crystal & space group & case & method & result \\
\hline
C10H12N2O4S & P-1 & - & r2SCAN+rVV10 & energy above hull 210 meV/atom; cohesive energy 4.78 eV/atom; density 1.58 g/cm³ \\
lanthanum iridium antimonide La₄Ir₂Sb & Cmcm & 193Ir Mössbauer resonance & r2SCAN meta-GGA & isomer shift against Ir metal (Ir) 3.54 mm/s \\
intermetallic Ca₅AgIn₄ & P4/mmm & - & r2SCAN meta-GGA & nearest neighbours (Ca–Ag) 3.23 Å; nearest neighbours (Ca–In) 3.30 Å \\
CaScSi3O8(OH) & P-1 & - & r2SCAN meta-GGA & elastic constant (C24) 3.0 GPa; elastic constant (C25) -7.2 GPa; elastic constant (C26) -12.9 GPa; elastic constant (C34) 9.5 GPa; elastic constant (C35) -0.1 GPa; elastic constant (C36) -8.1 GPa \\
intermetallic ScPdSn & P6̄2m & - & r2SCAN meta-GGA & interband ε2 (3 eV) 16; interband ε2 (5 eV) 8.5 \\
intermetallic CaY₅Mg₄ & P4/mmm & - & r2SCAN meta-GGA & magnetisation 0.005 T; spin polarisation at Fermi level 1 % \\
chromium tetrafluoride & I4₁md & - & r2SCAN+U & electron mass (in the ab plane) 6.7 m_e \\
ordered YTe₀.₅Se₀.₅ & P6₃/mmc & - & r2SCAN+rVV10 & width of hyperbolic range 0.00 eV; mean interband ε2 from 800 to 2500 nm 30 \\